First-principles data

## CuInTe2(110) [I-42d, tetragonal], 8.7 Å thick
HSE06 hybrid DFT results
E_vac − E_VBM: 5.22 eV

## Al3P2As(010) [Imm2, orthorhombic], 11.8 Å thick
DFT (PBEsol) results
E_vac − E_VBM: 5.50 eV

## ordered In0.5Al0.5P, film, in (11-20) orientation,, ~8 Å slab cut parallel to {110} of the cubic parent structure, with N occupying the outermost P sites
HSE03 results
E_vac − E_VBM: 5.46 eV

## Al2SeS, Cd substituting for Al (next to 1 Al and 3 S) in a sheet, 7.14% Cd
DFT (PBEsol) results
remark: doubtful
E_vac − E_VBM: 5.91 eV

## α-GeTe(11-20), 12.7 Å thick
DFT (PBE) results
E_vac − E_VBM: 4.78 eV

## Bi3SbTe6 [Cm, monoclinic], nanosheet, 2-layer stack
HSE06@PBE results
E_vac − E_VBM: 5.02 eV

## ScZnInO4(11-20) [R3m, rhombohedral], 5.2 Å thick
DFT (PBE) results
E_vac − E_VBM: 5.40 eV

## PbCdTe2(11-20) [R-3m, rhombohedral], 4.4 Å thick
DFT (PBE) results
E_vac − E_VBM: 4.88 eV

## β-Si3N4(0001), 4.4 Å thick
r²SCAN+D3(BJ) results
E_vac − E_VBM: 6.03 eV

## Sr3P4(010) [Fdd2, orthorhombic], 4.3 Å thick
r2SCAN meta-GGA results
E_vac − E_VBM: 3.29 eV

## Si2N2O [Cmc21], (010) surface, 11.0 Å film
r²SCAN+D3(BJ) results
E_vac − E_VBM: 6.79 eV

## ordered In0.5Ga0.5Se, nanosheet
r2SCAN meta-GGA results
remark: doubtful
E_vac − E_VBM: 5.52 eV

## ordered Cd0.5Zn0.5O(100) [Pmn2_1, orthorhombic], 6.8 Å thick
HSE06@PBE results
E_vac − E_VBM: 7.24 eV

## MgO [Fm-3m], (110) surface, 7.5 Å film
r²SCAN+D4 results
E_vac − E_VBM: 4.78 eV
measured: MgO (Fm-3m): ionisation energy 6.7 eV (MIES)

## TiO2(B), (100) surface, 11.7 Å thick
DFT-LDA results
E_vac − E_VBM: 7.84 eV
measured: TiO2 (phase not stated): ionisation energy 7.3 eV

## ferroelectric orthorhombic HfO2(100), 5.2 Å thick
DFT-LDA results
remark: doubtful: a label or description may not fit the structure that was computed
E_vac − E_VBM: 7.73 eV